DFT results

With r2SCAN meta-GGA, we obtain for Au3PtHf2 (P4mm, tetragonal) an interband ε2 at 3 eV of 17 and an interband ε2 at 5 eV of 15.
With r2SCAN meta-GGA, we obtain for Ta4MoAs4 (I4/m) an interband ε2 at 3 eV of 15 and an interband ε2 at 5 eV of 11.
With r2SCAN meta-GGA, we obtain for Sn12Pt4Ba (Im-3, cubic) an interband ε2 at 0.5 eV of 162, an interband ε2 at 0.75 eV of 87, an interband ε2 at 1 eV of 48, an interband ε2 at 1.25 eV of 25, an interband ε2 at 1.5 eV of 16 and an interband ε2 at 2 eV of 18.
Calculations on PdBaAsO6 (P312, trigonal) with r2SCAN meta-GGA yield an interband ε2 at 0.5 eV of 7.2, an interband ε2 at 0.75 eV of 5.2, an interband ε2 at 1 eV of 3.5, an interband ε2 at 1.25 eV of 3.2, an interband ε2 at 1.5 eV of 2.2 and an interband ε2 at 2 eV of 0.47.
Calculations on PdCu2Se4 (Imma, orthorhombic) with r2SCAN meta-GGA yield an interband ε2 at 0.5 eV of 57, an interband ε2 at 0.75 eV of 40, an interband ε2 at 1 eV of 26, an interband ε2 at 1.25 eV of 26, an interband ε2 at 1.5 eV of 23 and an interband ε2 at 2 eV of 16.
Calculations on YbAg2Si2 (I4/mmm) with r2SCAN meta-GGA yield an interband ε2 at 3 eV of 9.9 and an interband ε2 at 5 eV of 8.2.
Calculations on InZn2Sc6 (Immm, orthorhombic) with r2SCAN meta-GGA yield an interband ε2 at 0.5 eV of 58, an interband ε2 at 0.75 eV of 50, an interband ε2 at 1 eV of 38, an interband ε2 at 1.25 eV of 35, an interband ε2 at 1.5 eV of 23 and an interband ε2 at 2 eV of 12.
With r2SCAN meta-GGA, we obtain for Zn2MgBaGe2 (P-3m1, trigonal) an interband ε2 at 3 eV of 22 and an interband ε2 at 5 eV of 5.9.
Calculations on AuCaBaSi3 (Fmmm, orthorhombic) with r2SCAN meta-GGA yield an interband ε2 at 0.5 eV of 25, an interband ε2 at 0.75 eV of 21, an interband ε2 at 1 eV of 10, an interband ε2 at 1.25 eV of 8.5, an interband ε2 at 1.5 eV of 10 and an interband ε2 at 2 eV of 14.
Calculations on Bi8Pt3Sr4 (P-4m2, tetragonal) with r2SCAN+rVV10 yield an interband ε2 at 0.5 eV of 65, an interband ε2 at 0.75 eV of 39, an interband ε2 at 1 eV of 27, an interband ε2 at 1.25 eV of 16, an interband ε2 at 1.5 eV of 12 and an interband ε2 at 2 eV of 5.6.
Calculations on InRhCa2Sr (P4/mmm, tetragonal) with r2SCAN meta-GGA yield an interband ε2 at 3 eV of 7.6 and an interband ε2 at 5 eV of 4.0.
Calculations on Cu5Zn (P-62m) with r2SCAN meta-GGA yield an interband ε2 at 3 eV of 6.1 and an interband ε2 at 5 eV of 6.7.
With r2SCAN meta-GGA, we obtain for Fe2ZrSiP (I4mm, tetragonal) an interband ε2 at 0.5 eV of 55, an interband ε2 at 0.75 eV of 40, an interband ε2 at 1 eV of 31, an interband ε2 at 1.25 eV of 24, an interband ε2 at 1.5 eV of 21 and an interband ε2 at 2 eV of 13.
With r2SCAN meta-GGA, we obtain for ScRuH (Pmma) an interband ε2 at 0.5 eV of 7.7, an interband ε2 at 0.75 eV of 12, an interband ε2 at 1 eV of 28, an interband ε2 at 1.25 eV of 18, an interband ε2 at 1.5 eV of 25 and an interband ε2 at 2 eV of 20.
Calculations on SnAlFe6 (P4/mmm, tetragonal) with r2SCAN meta-GGA yield an interband ε2 at 3 eV of 15 and an interband ε2 at 5 eV of 6.6.
Calculations on Y2Pd21Si6 (Fm-3m) with r2SCAN meta-GGA yield an interband ε2 at 3 eV of 12 and an interband ε2 at 5 eV of 5.8.
With r2SCAN meta-GGA, we obtain for Pd5InBi (P4/mmm) an interband ε2 at 0.5 eV of 28, an interband ε2 at 0.75 eV of 75, an interband ε2 at 1 eV of 58, an interband ε2 at 1.25 eV of 47, an interband ε2 at 1.5 eV of 40 and an interband ε2 at 2 eV of 21.
With r2SCAN meta-GGA, we obtain for PtIrZr2 (Pmc2_1, orthorhombic) an interband ε2 at 0.5 eV of 63, an interband ε2 at 0.75 eV of 41, an interband ε2 at 1 eV of 32, an interband ε2 at 1.25 eV of 22, an interband ε2 at 1.5 eV of 19 and an interband ε2 at 2 eV of 19.
Calculations on Al2Zn2ScAc (P-3m1, trigonal) with r2SCAN meta-GGA yield an interband ε2 at 3 eV of 15 and an interband ε2 at 5 eV of 7.7.
Calculations on InZr3 (Pm-3m, cubic) with r2SCAN meta-GGA yield an interband ε2 at 0.5 eV of 64, an interband ε2 at 0.75 eV of 66, an interband ε2 at 1 eV of 50, an interband ε2 at 1.25 eV of 40, an interband ε2 at 1.5 eV of 30 and an interband ε2 at 2 eV of 21.
Calculations on AuAg6 (R-3m, rhombohedral) with r2SCAN meta-GGA yield an interband ε2 at 3 eV of 2.2 and an interband ε2 at 5 eV of 3.7.
Calculations on MgAu5Ge (P4/mmm) with r2SCAN meta-GGA yield an interband ε2 at 3 eV of 8.3 and an interband ε2 at 5 eV of 4.7.
With r2SCAN meta-GGA, we obtain for Mg3Pt2AuGa3 (P-62m) an interband ε2 at 0.5 eV of 79, an interband ε2 at 0.75 eV of 42, an interband ε2 at 1 eV of 43, an interband ε2 at 1.25 eV of 52, an interband ε2 at 1.5 eV of 36 and an interband ε2 at 2 eV of 21.
Calculations on SnPd7Ge2 (I4/mmm, tetragonal) with r2SCAN meta-GGA yield an interband ε2 at 3 eV of 10 and an interband ε2 at 5 eV of 6.4.
With r2SCAN meta-GGA, we obtain for GaSc4TeSe2 (P2/m, monoclinic) an interband ε2 at 0.5 eV of 17, an interband ε2 at 0.75 eV of 20, an interband ε2 at 1 eV of 19, an interband ε2 at 1.25 eV of 17, an interband ε2 at 1.5 eV of 15 and an interband ε2 at 2 eV of 10.
Calculations on Al3Ga8La3 (Immm, orthorhombic) with r2SCAN meta-GGA yield an interband ε2 at 0.5 eV of 107, an interband ε2 at 0.75 eV of 75, an interband ε2 at 1 eV of 60, an interband ε2 at 1.25 eV of 47, an interband ε2 at 1.5 eV of 39 and an interband ε2 at 2 eV of 27.
Calculations on In9MgY2 (P4/mmm, tetragonal) with r2SCAN meta-GGA yield an interband ε2 at 3 eV of 9.5 and an interband ε2 at 5 eV of 3.8.
Calculations on LaYRh4Si4 (P4/mmm) with r2SCAN meta-GGA yield an interband ε2 at 3 eV of 12 and an interband ε2 at 5 eV of 7.7.
With r2SCAN meta-GGA, we obtain for CeMg2P2 (P-3m1) an interband ε2 at 0.5 eV of 28, an interband ε2 at 0.75 eV of 16, an interband ε2 at 1 eV of 7.0, an interband ε2 at 1.25 eV of 5.2, an interband ε2 at 1.5 eV of 5.2 and an interband ε2 at 2 eV of 2.2.
With r2SCAN meta-GGA, we obtain for Nb2Ti5 (C2/c, monoclinic) an interband ε2 at 0.5 eV of 93, an interband ε2 at 0.75 eV of 59, an interband ε2 at 1 eV of 50, an interband ε2 at 1.25 eV of 38, an interband ε2 at 1.5 eV of 33 and an interband ε2 at 2 eV of 27.
Calculations on SnPd2Y (P6_3/mmc, hexagonal) with r2SCAN meta-GGA yield an interband ε2 at 0.5 eV of 36, an interband ε2 at 0.75 eV of 36, an interband ε2 at 1 eV of 19, an interband ε2 at 1.25 eV of 15, an interband ε2 at 1.5 eV of 12 and an interband ε2 at 2 eV of 4.5.
With r2SCAN meta-GGA, we obtain for Zn9Au2La3 (Immm, orthorhombic) an interband ε2 at 3 eV of 8.4 and an interband ε2 at 5 eV of 7.4.